{"compound": "GaMoF4", "space_group": "I41md, No. 109", "method": "r2SCAN+U", "largest atomic moment [μB]": 1.67, "magnetisation [T]": 0.00, "lead of parallel spins over the best other order [meV per magnetic atom]": -25}
{"compound": "BaGdAuTe3", "space_group": "Cmcm", "method": "GGA-PBE", "largest atomic moment [μB]": 6.89, "magnetisation [T]": 0.00, "lead of parallel spins over the best other order [meV per magnetic atom]": -4}